orthorhombic niobium ruthenium phosphide NbRuP (Pnma), after r2SCAN structural relaxation, unit cell with b < a < c by r²SCAN + SOC => ballistic conductance per area (across the (001) plane) 0.130 ×10¹⁵ S/m², ballistic conductance per area (across the (100) plane) 0.187 ×10¹⁵ S/m², ballistic conductance per area (across the (010) plane) 0.203 ×10¹⁵ S/m², ballistic conductance per area (across the (110) plane) 0.207 ×10¹⁵ S/m², ballistic conductance per area (across the (101) plane) 0.169 ×10¹⁵ S/m², ballistic conductance per area (across the (011) plane) 0.195 ×10¹⁵ S/m²
N on O's site in amorphous In-Zn oxide (In:Zn = 1:3), at an O site originally bonded to Zn at 1.99 Å, Zn at 2.02 Å, In at 2.13 Å, In at 2.30 Å by DD-PBE0 (remark: a learned potential made the glass; not checked against measurements, and a related check on crystals missed; a single hole may be bound too weakly; one site in one model) => transition level below conduction band (+1/0) 1.45 eV, transition level below conduction band (0/-1) 1.48 eV, transition level above valence band (+1/0) 1.40 eV, transition level above valence band (0/-1) 1.37 eV
•N≡Si2Ga center near the Si3N4 interface with polar GaN surfaces, 1.3 Å into the amorphous Si3N4 from interface 1, the Ga face, (0001), of GaN against Si3N4, total charge 0, reaction: N-H + H′2 → N-H′ + HH′ by RPBE (remark: one path at one site in one model; an end point may not be fully relaxed; the path dips below its end; not checked against measurements) => energy of the final state relative to the neutral passivated site alone and H2 in the gas 1.53 eV
indium zinc oxide (amorphous, 1 In per 1 Zn), Zn atom (bonded to 4 O; 3.35 Å from the defect) at an O vacancy holding two H (charge 0; as two H on metals; the missing O was bonded to 4 In; nearest metals In at 2.1 Å, In at 2.1 Å, In at 2.3 Å, In at 2.5 Å and In at 3.5 Å) by LAK on r²SCAN geometries (remark: such values missed their lab check; a learned potential made the glass; includes a lasting rearrangement of the glass) => quadrupole coupling C_Q of ⁶⁷Zn 11.0 MHz
adsorbed cyclo-CCCH2CH2CCCH2CH on the (211) surface of iridium by rev-vdW-DF2 => shortest bond from adsorbate C to surface Ir 2.05 Å, longest C-C bond length within the adsorbate 1.58 Å
bare Ru(0001) surface, reaction Ru(tmm)(CO)3 → C7H5O3Ru* + H* (by C-H scission; Ru(tmm)(CO)3 = tricarbonyl(trimethylenemethane)ruthenium) at a full inhibitor layer of acetylacetone (enol) (bound by Hacac → C5H7O2* + ½ H2; 2.5 per nm²), less one molecule per cell,, 1.57 nm² supercell, gas pressure 10 Pa by transition-state theory on rev-vdW-DF2//r²SCAN+rVV10 (remark: not checked against measurements; from a constrained structure, not a true saddle; the rate leaves out the wait in a deeper state, so may be far too fast; the top may be a constrained point on the way into the layer; with estimated vibrations) => Arrhenius activation energy of the reaction from the adsorbed state (250 °C) 0.23 eV, log10 of the rate constant of the reaction from the adsorbed state in s⁻¹ (250 °C) 10.6, log10 of the reverse rate constant in s⁻¹ (250 °C) -7.2, log10 of the reaction probability per collision (250 °C) -1.9
dried a-SiO2 with strained, exposed Si atoms and 1.4 free OH groups per nm², surface Si atom (bonded to 3 O, and to N of the adsorbate; 0.9 Å below the adsorbate-free surface's top heavy atom) beside reacted Zr(NEtMe)4 (split into C9H24N3Zr (on O and Si) and C3H8N (on Si)), θ = 0.69 nm⁻² by r²SCAN ΔSCF on r²SCAN+rVV10 geometries (remark: its lab check passed, but had no case like this; one small patch, and a learned potential made the glass; the surface is metastable, as it has a lower form; other products may be lower) => core-level Si 2p3/2 binding energy (from the vacuum level of the adsorbate-free surface, calibrated to one measured line) 107.07 eV, core-level Si 2p3/2 binding-energy shift (relative to the substrate's own line) -1.74 eV, initial-state part of the Si 2p3/2 shift (relative to the substrate's own line) -1.43 eV, final-state (screening) part of the Si 2p3/2 shift (relative to the substrate's own line) -0.31 eV
Rh/1T-HfS2 monolayer with one upper-face S monovacancy (one Rh atom, no substrate) by RPBE on r²SCAN+rVV10 geometries (remark: not checked against measurements) => barrier to pass through the sheet from where it lands (from above) 1.63 eV, barrier to pass through the sheet from where it lands (from below) 1.68 eV